Simulation summary

crystal  space group  case  method  remark  net spin moment of the cell [μB]  largest spin moment on one atom [μB]
Mo2SSe3  P-6m2  Bi substituting for Mo (site 1 of 3), 1 in 12  PBE+rVV10L  doubtful  0.491  0.185